Simulation summary

r2SCAN with HSE06 band edges run on cubic pyrochlore Y2Ge2O7, Y-on-Ge antisite (YGe) (remark: further charges may be stable) finished: transition level ε(0/-) measured from the VBM = 1.28 eV, transition level ε(0/-) measured down from the CBM = 3.91 eV